| compound | symmetry | case | method | remark | net magnetic moment [μB/atom] |
|---|---|---|---|---|---|
| MgNi8 | I4/mmm | - | PBEsol+SOC | - | 0.40 |
| monoclinic Co$_2$Pt$_3$Ni$_3$ | Pm | - | r2SCAN+rVV10 | - | 0.93 |
| tetragonal Hf$_4$MnCu | P4/mmm | [100] axis strained uniaxially by +0.5% | DFT-PBEsol | - | 0.07 |
| ludlockite PbFe$_4$As$_{10}$O$_{22}$ | - | (001) in-plane biaxial strain of -0.5% | DFT-HSE06 | not the ground state | 0.54 |
| Gd$_3$Al$_5$O$_{12}$ garnet | - | - | DFT-r2SCAN | - | 1.05 |
| trigonal Cu$_5$Co$_7$ | P3m1 | fixed Rh$_5$Co$_7$ cell | DFT (LDA) | - | 0.93 |
| tetragonal TiCo$_5$As | P4/mmm | - | DFT-r2SCAN | doubtful | 0.55 |
| monoclinic MoTiSSe$_3$ | Pm | fixed HfTiSSe$_3$ cell | rev-vdW-DF2 | - | 0.09 |
| tetragonal LaCuTa$_2$O$_7$Cl | P4/mmm | - | HSE12s | - | 0.08 |
| cubic DyNiSb | F$\bar{4}$3m | - | DFT-r2SCAN | - | 1.65 |
| Y4Co4InGa | C2 | spins ferromagnetic | DFT-HSE06 | - | 0.57 |
| triclinic C$_{12}$H$_{14}$MnN$_4$O$_{14}$ | P$\bar{1}$ | - | BEEF-vdW | - | 0.11 |
| tetragonal MnPd$_5$Si | P4/mmm | - | TPSS | - | 0.58 |
| PdF2-type nickel fluoride | - | collinear uudd ordering | DFT-PBEsol | - | 0.00 |
| cubic Fe$_5$Al$_3$ | Im$\bar{3}$m | - | HSEsol | - | 1.60 |
| monoclinic FePt$_3$Ni$_8$ | P2/m | - | BEEF-vdW | - | 0.77 |
| cubic Sr$_2$ReCdO$_6$ | Fm$\bar{3}$m | - | LDA+U | - | 0.10 |
| Sc3Cu4 | I4/mmm | +0.8% biaxial strain in the (001) plane | r2SCAN+rVV10 | - | 0.15 |
| IrNi4 | Immm | - | vdW-DF2 | - | 0.47 |
| trigonal AgCoRhF$_6$ | P312 | - | DFT-r2SCAN | - | 0.33 |
| CeCoSb2 | P4/nmm | - | DFT-PBEsol | - | 0.20 |
| HoSCl | Pmmn | at 8 GPa | rev-vdW-DF2+SOC | - | 1.29 |
| trigonal Fe$_2$Ni | P$\bar{3}$m1 | - | DFT-PBEsol | - | 1.86 |
| cubic Fe$_2$MnPt | Fm$\bar{3}$m | - | MS-PBEl | - | 2.41 |